Calculated properties

When the Pt(OH)4²⁻ ion in water solution (square planar, S = 0) is calculated with B3LYP-D4/C-PCM with no outer waters, the bond length from Pt to hydroxide is 2.050 Å.
When [Pt(OH)3(H2O)3]+ in water (six-coordinate octahedral, total spin 0) is calculated with B3LYP-D4/C-PCM with no outer waters, the bond length from Pt to hydroxide is 1.954 Å and the bond length from Pt to water is 2.107 Å.